First-principles data

With DD-r2SCANH with spin-orbit coupling, we obtain for Ag4Bi2O5 (Pnna) a calculated bandgap energy of 3.03 eV.
Calculations on ThB2O5 (C2/c) with r²SCAN yield a calculated bandgap energy of 5.50 eV.
Calculations on ordered Cd0.75Zn0.25Se (P-43m) with G0W0 with spin-orbit coupling yield a calculated bandgap energy of 1.77 eV.
Calculations on Ti2GeN (P6_3/mmc) with HSE06 yield a calculated bandgap energy of 0.00 eV.
Calculations on cubic ZrB with r²SCAN yield a calculated bandgap energy of 0.00 eV. When it is measured, the band gap is 0 eV (cubic, a metal, no gap).
Calculations on CsSbTe2 (R-3m) with G0W0 with spin-orbit coupling yield a calculated bandgap energy of 1.12 eV.
Calculations on LaAsO3 (P2_1/m) with HSE06 yield a calculated bandgap energy of 3.97 eV.
Calculations on β-La2WO6 (P2_12_12_1) with r²SCAN yield a calculated bandgap energy of 3.72 eV.
Calculations on Al2Te5 (C2/m) with HSE06 yield a calculated bandgap energy of 1.44 eV.
With DD-r2SCANH with spin-orbit coupling, we obtain for ZrSi2O6 (C2/c) a calculated bandgap energy of 8.80 eV.
With r2SCAN+U+rVV10, we obtain for MgCrTi(PO4)3 (R3c) a calculated bandgap energy of 2.48 eV.
With HSE06, we obtain for Ca2BiScO6 (P2_1/c) a calculated bandgap energy of 3.71 eV.
Calculations on Ag(C6H6)(ClO4) (Cmcm) with HSE06 yield a calculated bandgap energy of 4.30 eV.
Calculations on La7Ag8GaO16 (R-3m) (no spin) with B3LYP yield a calculated bandgap energy of 3.42 eV.
Calculations on TiNbPSe (R3m) (NSP calculation) with r²SCAN yield a calculated bandgap energy of 0.00 eV.
With r²SCAN, we obtain for LiRhBi2 (P-3m1) a calculated bandgap energy of 0.00 eV.
With HSE06, we obtain for Ag2GeSeS2 (Cmc2_1) a calculated bandgap energy of 1.45 eV.
Calculations on BaZnVF7 (P2_1/c) with HSE06 yield a calculated bandgap energy of 3.60 eV.
Calculations on Na16Pt7ZrH16F64 (C2/m) with HSE06 yield a calculated bandgap energy of 4.77 eV.
With LDA, we obtain for ScPd6Si4 (P-6m2) a calculated bandgap energy of 0.00 eV.
Calculations on Tl3BS3 (P2_1/m) with HSE06 yield a calculated bandgap energy of 1.50 eV.
With an optimally tuned hybrid with spin-orbit coupling, we obtain for TiSnO4 (P-42_1m) a calculated bandgap energy of 3.90 eV.
With r2SCANh, we obtain for AgSbTe (Pnma) a calculated bandgap energy of 0.21 eV.
Calculations on ordered Mg0.2Zn0.8S (I-4) with HSE06 yield a calculated bandgap energy of 3.64 eV.
With HSE06, we obtain for RbAgBi2O4 (C2/m) a calculated bandgap energy of 2.99 eV.
Calculations on LiGa(PO4)F (P-1) with r²SCAN yield a calculated bandgap energy of 5.44 eV.
With HSE06, we obtain for Bi8VSi7O28 (P1) a calculated bandgap energy of 2.73 eV.
With r²SCAN, we obtain for KCu4Sb2 (R-3m) a calculated bandgap energy of 0.00 eV.
Calculations on orthorhombic Cu2ZnSiSe4 with HSE06 yield a calculated bandgap energy of 1.69 eV. As measured, it has a band gap of 2.2 eV (wurtz-stannite, 300 K, indirect).
Calculations on Cr2SiO8 (P-3) with HSE06 yield a calculated bandgap energy of 3.46 eV.
With HSE06, we obtain for Ba3Sc2WO9 (P-3m1) a calculated bandgap energy of 3.87 eV.
With DD-r2SCANH with spin-orbit coupling, we obtain for Y4Zr3O12 (P-1) a calculated bandgap energy of 6.83 eV.